Simulation summary

PbSe₂Ta in P6̄m2, no. 187, (112̄0) slab, 8.5 Å film by PW91 (remark: doubtful: it includes the strain energy of another functional's geometry) → γ_surf 0.83 J/m^2
MoN in P6₃/mmc, no. 194, (101̄0) slab, 12.4 Å film by GGA-PBEsol (remark: doubtful: it includes the strain energy of another functional's geometry) → γ_surf 2.46 J/m^2